Calculated properties

B substituting for Si (site 6 of 6) in Si2CGe in Pmm2 (1 in 24) was studied in r2SCAN-L (remark: doubtful: it includes the strain energy of another functional's geometry), where its energy of substitution equals -0.8 eV.
Bi_Sn in hexagonal Rh1 Sn1 Zr1 in No. 190 (1 out of 12) was studied in optB88-vdW (remark: doubtful: it includes the strain energy of another functional's geometry), where its energy of substitution equals 0.9 eV.
Within DFT (r2SCAN), Al_Hg (site 3 of 4) in triclinic Hg4 Mg2 Se3 Te3 in No. 1 (1 out of 12) is found to have an energy of substitution of -0.7 eV.
Within DFT (r2SCAN), Sb_S in monoclinic Ag2 Al2 S1 Te3 in No. 5 (1 out of 6) is found to have an energy of substitution of 2.3 eV.
Within DFT (PBEsol), Ba_Cs in tetragonal Ag1 Cl3 Cs1 in No. 139 (1 out of 6) is found to have an energy of substitution of -2.9 eV.
Within DFT (LDA), Zn_Ga (site 1 of 3) in hexagonal Ga3 In1 Te4 in No. 186 (1 out of 18) (remark: doubtful: it includes the strain energy of another functional's geometry) is found to have an energy of substitution of 0.3 eV.
Sr_K (site 4 of 4) in triclinic potassium orthostannate in No. 2 (1 out of 16) was studied in MACE-MPA-0 (machine-learned potential), where its energy of substitution equals -2.0 eV.
Within r2SCAN+rVV10, Bi_V in trigonal Hf2 S10 Ti1 V2 in No. 164 (1 out of 6) is found to have an energy of substitution of 2.4 eV.
P_S in triclinic Hf1 S1 Se1 in No. 2 (1 out of 12) was studied in r2SCAN+D3(BJ), where its energy of substitution equals 2.9 eV.
Pd_Au (site 4 of 4) in triclinic Au8 Ca3 Si3 in No. 2 (1 out of 16) was studied in hybrid DFT (HSE06) (remark: doubtful: it includes the strain energy of another functional's geometry), where its energy of substitution equals -1.0 eV.
Sr_Ca in tetragonal Au2 Ca1 Mg2 in No. 139 (1 out of 5) was studied in hybrid DFT (HSE06), where its energy of substitution equals 0.0 eV.
Pd_Co in hexagonal Co3 Ir3 Mo1 W1 in No. 187 (1 out of 9) was studied in PET-OMat-S (machine-learned potential), where its energy of substitution equals 0.2 eV.
Within hybrid DFT (HSE06), Si_Ga (site 3 of 3) in monoclinic Al5 As3 Ga3 P5 in No. 8 (1 out of 6) is found to have an energy of substitution of 1.7 eV.
Te_S in monoclinic potassium dithiomolybdate in No. 15 (1 out of 8) was studied in DFT (LDA) (remark: doubtful: it includes the strain energy of another functional's geometry), where its energy of substitution equals 1.3 eV.
Si_Ga in hexagonal Ga3 Hf3 Ta2 in No. 193 (1 out of 12) was studied in hybrid DFT (HSE06), where its energy of substitution equals -1.0 eV.
Within DFT (r2SCAN), Pb substituting for In in InSn2Br5 in Fmmm (1 in 4) is found to have an energy of substitution of 1.1 eV.